Relaxed structures from a DFT study of these cases:
- Al on Ga's site with added H near the interface of amorphous Al2O3 on β-Ga2O3(-201)
- Al on Ga's site near the interface of amorphous Al2O3 on β-Ga2O3(-201)

They can include metastable forms and reference structures, such as a clean host or a free molecule. Learned potentials proposed many of the starting structures, and made any amorphous part.

A periodic cell (Al49Ga59HO162, net moment 1 μB), relaxed in r2SCAN:
271
Lattice="10.5862 0 0 0.3246 10.5813 0 0 0 25.3893" pbc="T T T"
Al 0.467 9.933 0.022
Ga 5.983 8.674 0.112
Ga 3.691 6.645 0.203
Ga 9.883 2.26 0.333
Ga 7.844 0.139 0.408
Ga 1.695 4.241 0.427
O 3.386 4.848 0.818
O 5.456 6.937 0.779
O 7.612 9.077 1.032
O 0.989 2.677 1.076
O 0.405 5.515 1.063
O 4.779 9.939 1.069
O 9.604 0.472 1.177
O 3.893 1.905 1.214
O 6.215 4.011 1.154
O 8.393 6.129 1.152
O 6.669 1.427 1.262
O 2.615 7.677 1.269
O 10.497 8.495 1.303
O 1.855 10.426 1.297
O 8.823 3.38 1.408
Ga 6.468 5.876 2.013
Ga 4.351 3.754 2.08
Ga 3.232 9.256 2.115
Ga 2.088 1.603 2.193
Ga 1.044 7.182 2.241
Ga 8.703 8.024 2.178
Ga 5.114 0.783 2.369
Ga 7.281 2.896 2.483
Ga 9.394 4.941 2.471
Ga 10.857 10.114 2.627
O 4.948 5.301 3.13
O 7.137 7.35 3.148
O 3.342 0.357 3.212
O 2.78 3.184 3.17
O 9.903 6.713 3.249
O 5.506 2.517 3.331
O 7.675 4.633 3.351
O 2.081 6.026 3.428
O 4.293 8.192 3.418
O 1.498 8.832 3.403
O 0.675 1.073 3.51
O 9.273 9.448 3.457
O 6.456 10.248 3.512
O 8.338 1.762 3.605
O 10.537 3.926 3.571
Ga 3.794 6.494 3.958
Ga 6.005 8.515 4.015
Ga 10.024 2.257 4.141
Ga 1.68 4.351 4.068
Ga 7.799 0.096 4.162
Ga 3.305 0.378 5.014
Ga 9.743 6.879 5.12
Ga 5.343 2.659 5.192
Ga 7.557 4.765 5.199
Ga 1.359 8.956 5.242
O 4.899 0.943 5.709
O 7.052 3.081 5.749
O 9.269 5.196 5.716
O 0.843 7.272 5.733
O 3.057 9.414 5.756
O 1.536 4.425 5.948
O 6.404 5.961 5.936
O 3.659 6.588 5.879
O 8.597 8.052 5.944
O 5.853 8.709 5.905
O 7.691 0.263 6.008
O 9.919 2.378 6.003
O 4.179 3.802 6.019
O 10.793 10.174 6.009
O 2.233 1.64 6.062
H 2.784 1.346 6.817
Ga 4.865 5.382 6.942
Ga 8.069 2.031 7.021
Ga 10.288 4.141 6.975
Ga 1.892 6.254 6.96
Ga 7.05 7.48 6.967
Ga 4.1 8.34 6.958
Ga 9.219 9.57 6.992
Ga 6.257 10.47 6.983
Ga 0.415 1.122 7.076
Al 2.674 3.409 7.065
O 9.293 0.788 8.032
O 6.509 1.447 8.007
O 0.992 2.907 7.975
O 8.736 3.561 8.007
O 3.075 4.995 8.008
O 0.349 5.654 7.992
O 5.274 7.117 7.985
O 2.526 7.779 7.969
O 7.455 9.226 7.999
O 4.704 9.899 7.986
O 1.559 0.071 8.223
O 3.652 2.191 8.171
O 5.882 4.317 8.215
O 8.083 6.411 8.214
O 10.269 8.519 8.224
Ga 5.358 2.648 8.784
Ga 7.574 4.748 8.812
Ga 9.776 6.84 8.8
Ga 1.379 8.961 8.788
Ga 3.257 0.48 8.853
Ga 9.182 0.919 9.897
Ga 0.79 3.053 9.853
Ga 2.969 5.163 9.887
Ga 5.163 7.264 9.856
Ga 7.337 9.37 9.866
O 0.309 1.363 10.401
O 2.49 3.47 10.415
O 4.665 5.594 10.441
O 6.857 7.688 10.431
O 9.031 9.81 10.427
O 8.02 2.127 10.636
O 10.208 4.247 10.619
O 3.995 8.459 10.62
O 1.248 9.107 10.645
O 6.166 10.58 10.614
O 3.114 0.652 10.672
O 5.266 2.774 10.651
O 7.461 4.897 10.678
O 1.812 6.357 10.663
O 9.659 6.995 10.666
Ga 6.465 1.538 11.649
Ga 1.337 0.291 11.654
Ga 3.523 2.425 11.693
Ga 8.658 3.667 11.661
Ga 5.692 4.537 11.714
Ga 0.248 5.773 11.687
Ga 7.882 6.637 11.716
Ga 2.445 7.886 11.672
Ga 10.076 8.74 11.675
Ga 4.638 9.986 11.658
O 10.691 10.297 12.639
O 4.726 1.179 12.729
O 1.973 1.819 12.659
O 6.915 3.301 12.739
O 4.122 3.97 12.68
O 6.319 6.07 12.715
O 8.523 8.176 12.677
O 2.867 9.617 12.682
O 7.507 0.454 12.838
O 9.704 2.589 12.832
O 9.112 5.417 12.774
O 0.679 7.545 12.79
O 5.679 8.913 12.846
O 1.291 4.689 12.851
O 3.455 6.856 12.951
Ga 9.202 0.914 13.357
Ga 0.808 3.017 13.401
Ga 7.364 9.357 13.423
Ga 2.956 5.164 13.465
Ga 5.154 7.272 13.476
Al 4.664 1.215 14.532
Al 6.876 3.388 14.537
Al 2.786 9.738 14.451
Al 9.13 5.5 14.599
Al 0.557 7.647 14.605
O 4.445 10.156 14.949
O 6.291 1.767 15.007
O 8.535 3.879 15.076
O 10.767 5.978 15.116
O 1.288 0.255 15.151
O 9.077 0.991 15.192
O 0.73 2.93 15.229
O 5.657 4.537 15.213
O 2.159 8.239 15.166
O 2.872 5.057 15.272
O 8.005 6.683 15.318
O 5.324 7.377 15.322
O 7.259 9.497 15.262
O 3.518 2.316 15.359
O 9.981 8.762 15.4
Al 6.427 6.076 15.927
Al 1.848 1.726 16.015
Al 7.301 0.681 16.119
Al 4.057 3.903 16.1
Al 9.632 2.739 16.217
Al 5.557 9.058 16.17
Al 10.495 10.361 16.175
Al 1.35 5.158 16.447
Al 8.455 8.299 16.427
Al 2.336 8.312 16.973
O 5.638 0.134 17.063
O 0.103 1.382 17.128
O 7.969 2.261 17.072
O 10.466 4.183 17.188
O 8.719 10.206 17.238
O 1.498 6.783 17.345
O 6.745 8.083 17.339
O 3.944 9.053 17.263
O 2.639 4.17 17.433
O 6.925 5.248 17.397
O 2.6 1.041 17.549
O 1.033 9.461 17.454
O 5.088 3.512 17.664
O 9.306 7.192 17.702
Al 4.087 0.146 17.918
Al 6.968 3.405 18.094
Al 1.072 0.431 18.287
Al 8.208 5.941 18.363
Al 3.805 4.111 18.722
Al 0.321 7.419 18.685
Al 7.793 0.539 18.817
Al 10.211 4.102 18.921
O 8.458 4.253 18.992
Al 6.626 8.271 19.112
O 6.621 1.91 19.169
O 10.701 5.744 19.554
O 2.103 7.904 19.617
O 4.364 0.441 19.666
O 4.173 5.559 19.654
O 7.481 6.805 19.72
O 4.923 8.337 19.709
O 7.543 9.633 19.706
O 9.146 0.685 19.885
O 0.463 2.868 19.854
O 10.299 8.581 19.92
O 1.169 0.168 19.955
O 3.487 2.935 20.001
Al 3.607 7.172 20.108
Al 5.211 2.061 20.275
Al 1.938 3.063 20.815
Al 1.231 9.098 20.846
Al 4.412 9.708 20.792
Al 10.53 1.27 20.898
Al 9.057 9.602 20.862
O 5.817 3.717 20.962
Al 5.032 5.295 21.332
Al 0.33 5.818 21.301
Al 7.989 6.491 21.392
O 1.667 4.654 21.664
O 9.245 5.235 21.835
O 4.089 6.856 21.794
O 2.915 9.419 21.763
O 1.573 1.817 21.949
O 8.647 8.028 21.922
O 10.603 10.235 21.918
O 5.399 1.471 21.972
O 0.909 7.321 21.997
O 6.41 6.233 22.072
O 5.546 9.312 22.079
O 9.5 2.206 22.232
O 8.15 10.548 22.31
Al 6.166 0.065 22.735
Al 5.616 3.134 22.755
O 4.296 4.405 22.761
Al 5.485 7.636 22.819
Al 8.898 3.733 22.89
Al 9.266 0.642 23.208
Al 2.653 4.75 23.162
O 7.201 3.702 23.484
Al 3.106 9.399 23.551
Al 1.741 1.711 23.67
Al 0.983 7.362 23.731
Al 8.631 8.283 23.671
O 6.922 7.955 23.986
O 3.06 0.522 24.088
O 2.07 3.396 24.144
O 2.193 6.118 24.21
O 9.87 7.034 24.235
O 4.27 8.146 24.179
O 1.53 8.944 24.258
O 0.242 1.021 24.353
O 5.282 2.418 24.4
O 9.762 4.136 24.405
O 9.415 9.723 24.4
O 6.214 10.499 24.49
O 8.266 1.669 24.672
Al 4.497 0.968 25.118
Al 6.83 2.882 25.139
Al 9.587 5.65 25.292

A periodic cell (Al49Ga59HO162, charge +1), relaxed in r2SCAN:
271
Lattice="10.5862 0 0 0.3246 10.5813 0 0 0 25.3893" pbc="T T T"
Al 0.461 9.939 0.026
Ga 5.974 8.678 0.126
Ga 3.68 6.664 0.204
Ga 9.88 2.267 0.334
Ga 7.84 0.142 0.421
Ga 1.682 4.254 0.417
O 3.373 4.862 0.823
O 5.446 6.942 0.803
O 0.983 2.69 1.087
O 0.388 5.522 1.08
O 7.59 9.092 1.07
O 4.767 9.939 1.121
O 9.601 0.477 1.189
O 3.884 1.908 1.227
O 6.209 4.011 1.161
O 8.38 6.139 1.173
O 6.658 1.415 1.292
O 2.611 7.683 1.292
O 10.487 8.496 1.321
O 1.855 10.431 1.318
O 8.826 3.386 1.424
Ga 6.462 5.884 2.028
Ga 4.339 3.762 2.057
Ga 2.083 1.608 2.194
Ga 1.038 7.179 2.244
Ga 8.691 8.023 2.186
Ga 3.216 9.263 2.158
Ga 5.088 0.775 2.388
Ga 7.288 2.892 2.474
Ga 9.395 4.944 2.48
Ga 10.846 10.112 2.63
O 4.945 5.288 3.148
O 2.781 3.196 3.174
O 7.121 7.367 3.176
O 3.328 0.394 3.284
O 5.503 2.516 3.323
O 9.893 6.716 3.265
O 7.669 4.637 3.36
O 2.073 6.024 3.437
O 4.286 8.189 3.437
O 1.491 8.831 3.413
O 0.662 1.068 3.514
O 9.257 9.45 3.466
O 8.334 1.767 3.619
O 10.531 3.927 3.584
O 6.407 10.302 3.612
Ga 3.786 6.49 3.953
Ga 5.986 8.54 4.026
Ga 1.673 4.347 4.077
Ga 7.796 0.103 4.162
Ga 10.025 2.259 4.154
Ga 3.031 0.559 5.076
Ga 5.349 2.785 5.119
Ga 9.747 6.887 5.131
Ga 7.566 4.78 5.206
Ga 1.369 8.945 5.252
O 7.042 3.095 5.745
O 9.266 5.21 5.73
O 0.845 7.273 5.742
O 3.052 9.469 5.747
O 4.745 1.103 5.865
O 1.513 4.469 5.949
O 6.395 5.96 5.943
O 3.664 6.614 5.87
O 5.867 8.732 5.921
O 7.665 0.254 6.011
O 2.06 1.791 5.994
O 9.864 2.393 6.005
O 4.152 3.838 5.971
O 8.602 8.058 5.958
O 10.794 10.178 5.982
H 4.36 1.493 6.725
Ga 4.094 8.362 6.932
Ga 0.495 1.151 7.004
Ga 8.092 2.029 7.009
Al 2.623 3.31 6.983
Ga 10.284 4.147 6.989
Ga 4.836 5.388 6.956
Ga 1.895 6.233 6.957
Ga 7.058 7.463 6.973
Ga 9.255 9.581 7
Ga 6.33 10.398 7.039
O 2.533 7.78 7.947
O 9.312 0.78 8.005
O 6.52 1.439 7.987
O 3.753 2.152 8.049
O 0.974 2.925 7.987
O 8.726 3.564 8.007
O 3.08 4.966 7.978
O 0.348 5.659 8
O 5.274 7.126 7.976
O 7.488 9.2 8.029
O 4.717 9.913 7.963
O 1.546 0.061 8.205
O 5.89 4.313 8.198
O 8.091 6.406 8.212
O 10.285 8.512 8.216
Ga 3.229 0.501 8.783
Ga 5.4 2.651 8.803
Ga 7.574 4.751 8.813
Ga 9.781 6.842 8.803
Ga 1.39 8.956 8.781
Ga 9.196 0.914 9.87
Ga 0.795 3.049 9.856
Ga 2.978 5.148 9.858
Ga 5.17 7.255 9.85
Ga 7.362 9.351 9.903
O 0.317 1.355 10.386
O 2.521 3.44 10.358
O 4.675 5.58 10.414
O 6.866 7.667 10.422
O 9.058 9.804 10.414
O 3.128 0.651 10.617
O 8.027 2.118 10.614
O 5.281 2.766 10.643
O 10.214 4.243 10.612
O 1.825 6.343 10.643
O 4.003 8.453 10.598
O 1.262 9.095 10.631
O 6.185 10.575 10.6
O 7.467 4.887 10.671
O 9.668 6.99 10.66
Ga 1.349 0.284 11.633
Ga 4.644 9.986 11.631
Ga 6.481 1.529 11.651
Ga 3.53 2.416 11.675
Ga 8.666 3.656 11.655
Ga 5.697 4.536 11.712
Ga 0.259 5.768 11.682
Ga 7.891 6.627 11.722
Ga 2.458 7.875 11.658
Ga 10.09 8.735 11.675
O 1.979 1.816 12.627
O 10.707 10.29 12.626
O 4.731 1.173 12.708
O 6.922 3.292 12.726
O 4.123 3.965 12.654
O 6.32 6.068 12.703
O 8.526 8.177 12.659
O 2.88 9.618 12.658
O 7.524 0.441 12.822
O 9.716 2.576 12.815
O 1.307 4.674 12.826
O 9.119 5.411 12.764
O 0.689 7.535 12.777
O 5.689 8.908 12.819
O 3.466 6.847 12.93
Ga 9.217 0.902 13.354
Ga 0.817 3.006 13.394
Ga 7.367 9.352 13.423
Ga 2.964 5.158 13.458
Ga 5.159 7.275 13.47
Al 2.792 9.736 14.435
Al 4.668 1.208 14.52
Al 6.884 3.379 14.532
Al 9.136 5.494 14.596
Al 0.563 7.642 14.6
O 4.453 10.147 14.929
O 6.298 1.756 14.987
O 1.296 0.253 15.136
O 8.544 3.87 15.061
O 0.19 5.97 15.101
O 9.083 0.984 15.185
O 0.736 2.924 15.217
O 5.663 4.53 15.199
O 2.167 8.236 15.151
O 3.523 2.31 15.346
O 2.879 5.051 15.261
O 8.009 6.678 15.305
O 5.331 7.374 15.31
O 7.263 9.492 15.256
O 9.985 8.757 15.391
Al 6.431 6.07 15.918
Al 1.854 1.719 16.009
Al 7.302 0.678 16.117
Al 4.062 3.897 16.095
Al 9.637 2.735 16.212
Al 5.559 9.055 16.167
Al 10.497 10.356 16.173
Al 1.355 5.155 16.444
Al 8.458 8.295 16.426
Al 2.34 8.31 16.961
O 5.64 0.134 17.054
O 0.108 1.378 17.12
O 7.967 2.261 17.057
O 10.471 4.178 17.18
O 8.72 10.203 17.235
O 1.5 6.784 17.337
O 6.745 8.08 17.335
O 3.948 9.051 17.255
O 2.644 4.168 17.424
O 6.93 5.244 17.387
O 1.039 9.459 17.447
O 2.605 1.038 17.544
O 5.09 3.512 17.658
O 9.307 7.189 17.698
Al 4.092 0.143 17.917
Al 6.97 3.401 18.087
Al 1.077 0.429 18.283
Al 8.208 5.937 18.36
Al 3.807 4.11 18.719
Al 0.323 7.417 18.684
Al 7.786 0.531 18.82
Al 10.211 4.098 18.914
O 8.458 4.248 18.985
Al 6.621 8.263 19.11
O 6.618 1.907 19.164
O 10.699 5.74 19.551
O 2.098 7.899 19.622
O 4.364 0.436 19.668
O 4.171 5.555 19.66
O 7.477 6.798 19.718
O 4.919 8.332 19.715
O 7.536 9.626 19.709
O 9.133 0.681 19.897
O 0.457 2.864 19.855
O 10.294 8.578 19.921
O 1.159 0.166 19.953
O 3.486 2.932 19.998
Al 3.602 7.168 20.113
Al 5.21 2.057 20.276
Al 1.936 3.059 20.812
Al 1.226 9.097 20.844
Al 4.406 9.704 20.795
Al 10.523 1.268 20.898
Al 9.05 9.596 20.861
O 5.813 3.713 20.969
Al 5.028 5.293 21.335
Al 0.326 5.816 21.297
Al 7.984 6.488 21.39
O 1.663 4.651 21.664
O 9.242 5.234 21.84
O 4.081 6.853 21.804
O 2.906 9.419 21.769
O 8.639 8.026 21.923
O 10.595 10.233 21.925
O 5.394 1.469 21.98
O 1.568 1.816 21.95
O 0.901 7.316 22.003
O 6.406 6.234 22.078
O 5.529 9.31 22.096
O 9.492 2.204 22.244
O 8.138 10.534 22.333
Al 6.152 0.061 22.749
Al 5.609 3.134 22.754
O 4.292 4.406 22.769
Al 5.479 7.631 22.825
Al 8.894 3.736 22.893
Al 9.26 0.638 23.209
Al 2.647 4.755 23.16
O 7.195 3.705 23.489
Al 3.097 9.399 23.554
Al 1.733 1.713 23.67
Al 0.969 7.363 23.733
Al 8.62 8.294 23.667
O 6.914 7.959 24.002
O 3.047 0.522 24.102
O 2.061 3.4 24.147
O 2.176 6.115 24.225
O 9.856 7.042 24.247
O 4.259 8.141 24.199
O 1.522 8.943 24.27
O 0.234 1.025 24.364
O 5.274 2.421 24.409
O 9.749 4.139 24.421
O 9.404 9.727 24.419
O 6.189 10.494 24.511
O 8.252 1.675 24.695
Al 4.483 0.978 25.124
Al 6.823 2.89 25.132
Al 9.571 5.66 25.299

A periodic cell (Al49Ga59HO162, charge +1), relaxed in r2SCAN:
271
Lattice="10.5862 0 0 0.3246 10.5813 0 0 0 25.3893" pbc="T T T"
Al 0.463 9.94 0.024
Ga 5.974 8.68 0.124
Ga 3.681 6.663 0.205
Ga 9.882 2.264 0.338
Ga 7.836 0.143 0.42
Ga 1.687 4.246 0.425
O 3.375 4.862 0.827
O 5.447 6.943 0.799
O 0.984 2.685 1.092
O 0.393 5.521 1.075
O 7.596 9.088 1.062
O 4.768 9.945 1.121
O 9.599 0.475 1.187
O 3.885 1.91 1.237
O 6.205 4.013 1.165
O 8.385 6.136 1.165
O 6.656 1.42 1.288
O 2.616 7.689 1.288
O 10.491 8.496 1.314
O 1.857 10.435 1.32
O 8.816 3.384 1.416
Ga 6.459 5.882 2.021
Ga 4.341 3.761 2.07
Ga 2.084 1.605 2.215
Ga 1.04 7.184 2.233
Ga 8.696 8.022 2.181
Ga 3.217 9.271 2.163
Ga 5.081 0.782 2.404
Ga 7.277 2.892 2.479
Ga 9.385 4.946 2.47
Ga 10.851 10.115 2.627
O 4.944 5.296 3.143
O 2.776 3.204 3.171
O 7.127 7.358 3.167
O 3.33 0.394 3.306
O 5.505 2.516 3.342
O 9.896 6.716 3.257
O 7.668 4.635 3.358
O 2.071 6.036 3.43
O 4.286 8.19 3.436
O 1.498 8.835 3.407
O 0.651 1.074 3.507
O 9.267 9.445 3.463
O 8.331 1.77 3.618
O 10.52 3.933 3.575
O 6.429 10.283 3.581
Ga 3.786 6.492 3.946
Ga 1.661 4.359 4.046
Ga 5.992 8.533 4.011
Ga 7.804 0.099 4.15
Ga 10.021 2.264 4.145
Ga 3.154 0.545 5.135
Ga 9.753 6.889 5.122
Ga 5.365 2.686 5.17
Ga 7.562 4.769 5.2
Ga 1.388 8.957 5.242
O 9.263 5.213 5.726
O 0.849 7.285 5.738
O 7.059 3.087 5.763
O 3.068 9.456 5.765
O 4.817 1.041 5.874
O 1.507 4.481 5.922
O 6.399 5.947 5.95
O 3.664 6.594 5.867
O 8.608 8.058 5.949
O 5.867 8.712 5.906
O 7.69 0.258 5.998
O 2.104 1.777 6.01
O 9.888 2.398 6.002
O 4.17 3.798 5.993
O 10.811 10.178 5.987
Al 2.595 3.342 6.928
Ga 4.845 5.363 6.948
Ga 1.897 6.24 6.945
Ga 4.105 8.335 6.926
Ga 0.525 1.145 6.992
Ga 8.122 2.023 7.001
Ga 10.282 4.151 6.978
Ga 7.06 7.471 6.962
Ga 9.252 9.585 6.987
Ga 6.303 10.429 6.972
H 4.216 1.678 7.183
O 9.338 0.784 8.001
O 6.568 1.42 8.01
O 3.825 2.082 8.042
O 0.999 2.928 7.975
O 8.744 3.565 8.014
O 3.08 4.947 7.967
O 0.354 5.659 7.99
O 5.274 7.104 7.972
O 2.538 7.766 7.957
O 7.478 9.215 7.999
O 4.742 9.866 7.986
O 1.562 0.05 8.217
O 5.904 4.301 8.213
O 8.095 6.416 8.208
O 10.279 8.515 8.211
Ga 3.246 0.388 8.832
Ga 7.593 4.762 8.806
Ga 9.785 6.843 8.793
Ga 1.382 8.943 8.773
Ga 5.513 2.636 8.854
Ga 0.807 3.045 9.846
Ga 2.986 5.142 9.848
Ga 5.172 7.259 9.844
Ga 9.198 0.917 9.862
Ga 7.352 9.367 9.869
O 2.549 3.418 10.327
O 0.32 1.356 10.384
O 4.679 5.582 10.413
O 6.867 7.681 10.414
O 9.049 9.809 10.407
O 5.858 0.002 10.605
O 3.134 0.651 10.633
O 8.025 2.12 10.612
O 10.228 4.238 10.609
O 1.835 6.335 10.64
O 4.006 8.462 10.596
O 1.264 9.092 10.627
O 5.287 2.765 10.662
O 7.474 4.891 10.667
O 9.674 6.99 10.652
Ga 1.346 0.284 11.637
Ga 6.489 1.526 11.672
Ga 3.531 2.42 11.687
Ga 8.673 3.659 11.652
Ga 5.702 4.544 11.717
Ga 0.264 5.768 11.678
Ga 7.895 6.634 11.709
Ga 2.46 7.874 11.655
Ga 10.089 8.736 11.663
Ga 4.652 9.985 11.652
O 1.978 1.82 12.625
O 10.707 10.288 12.622
O 4.733 1.175 12.717
O 6.926 3.294 12.729
O 4.125 3.971 12.653
O 6.327 6.074 12.699
O 8.535 8.174 12.657
O 2.882 9.619 12.661
O 7.531 0.438 12.83
O 9.718 2.575 12.813
O 1.314 4.671 12.819
O 9.124 5.411 12.758
O 0.695 7.535 12.772
O 5.698 8.906 12.826
O 3.472 6.85 12.929
Ga 9.224 0.902 13.358
Ga 0.817 3.01 13.396
Ga 7.379 9.346 13.428
Ga 2.965 5.163 13.46
Ga 5.163 7.274 13.474
Al 2.794 9.736 14.438
Al 4.672 1.207 14.531
Al 6.889 3.381 14.536
Al 9.14 5.497 14.591
Al 0.565 7.644 14.597
O 4.455 10.146 14.93
O 6.303 1.757 14.988
O 1.298 0.257 15.133
O 8.55 3.873 15.059
O 0.194 5.971 15.097
O 9.088 0.985 15.186
O 0.74 2.927 15.218
O 5.668 4.533 15.2
O 2.168 8.237 15.152
O 3.526 2.312 15.348
O 2.881 5.054 15.262
O 8.012 6.68 15.303
O 5.333 7.373 15.313
O 7.268 9.491 15.259
O 9.987 8.759 15.39
Al 6.437 6.072 15.922
Al 1.856 1.721 16.012
Al 7.306 0.68 16.12
Al 4.065 3.899 16.098
Al 9.64 2.739 16.215
Al 5.562 9.054 16.17
Al 10.5 10.357 16.176
Al 1.358 5.157 16.446
Al 8.462 8.296 16.429
Al 2.342 8.312 16.965
O 5.641 0.136 17.052
O 0.113 1.381 17.12
O 7.97 2.266 17.054
O 10.475 4.18 17.182
O 8.724 10.206 17.237
O 1.501 6.785 17.336
O 6.748 8.079 17.336
O 3.951 9.051 17.256
O 2.648 4.17 17.424
O 6.936 5.244 17.389
O 1.042 9.464 17.446
O 2.608 1.039 17.545
O 5.094 3.514 17.659
O 9.31 7.189 17.698
Al 4.094 0.144 17.919
Al 6.974 3.401 18.09
Al 1.08 0.431 18.287
Al 8.214 5.936 18.363
Al 3.81 4.11 18.721
Al 0.327 7.415 18.688
Al 7.791 0.529 18.826
Al 10.216 4.097 18.917
O 8.463 4.246 18.987
Al 6.624 8.261 19.113
O 6.623 1.907 19.164
O 10.702 5.74 19.553
O 2.102 7.899 19.619
O 4.369 0.436 19.669
O 4.174 5.555 19.66
O 7.481 6.797 19.72
O 4.922 8.332 19.715
O 7.541 9.624 19.709
O 9.14 0.681 19.896
O 0.464 2.863 19.855
O 10.298 8.578 19.921
O 1.165 0.165 19.955
O 3.489 2.931 19.999
Al 3.606 7.168 20.114
Al 5.215 2.058 20.28
Al 1.94 3.059 20.816
Al 1.23 9.096 20.846
Al 4.411 9.705 20.797
Al 10.527 1.268 20.902
Al 9.055 9.595 20.865
O 5.817 3.712 20.971
Al 5.032 5.292 21.337
Al 0.329 5.815 21.301
Al 7.987 6.487 21.393
O 1.666 4.651 21.667
O 9.245 5.233 21.84
O 4.085 6.853 21.804
O 2.911 9.418 21.769
O 8.643 8.025 21.924
O 10.599 10.232 21.926
O 5.398 1.468 21.981
O 1.572 1.816 21.954
O 0.906 7.318 22
O 6.409 6.233 22.079
O 5.535 9.31 22.095
O 9.495 2.203 22.242
O 8.141 10.535 22.33
Al 6.156 0.061 22.751
Al 5.612 3.132 22.76
O 4.294 4.404 22.77
Al 5.483 7.632 22.827
Al 8.895 3.733 22.895
Al 9.261 0.639 23.211
Al 2.651 4.754 23.164
O 7.197 3.704 23.493
Al 3.103 9.402 23.556
Al 1.738 1.713 23.674
Al 0.976 7.365 23.732
Al 8.624 8.292 23.669
O 6.918 7.959 24.001
O 3.053 0.523 24.106
O 2.064 3.4 24.15
O 2.185 6.12 24.222
O 9.863 7.041 24.243
O 4.265 8.145 24.198
O 1.526 8.945 24.269
O 0.238 1.025 24.365
O 5.277 2.418 24.413
O 9.755 4.138 24.418
O 9.408 9.726 24.416
O 6.195 10.493 24.513
O 8.255 1.672 24.69
Al 4.488 0.975 25.136
Al 6.827 2.887 25.14
Al 9.578 5.658 25.294
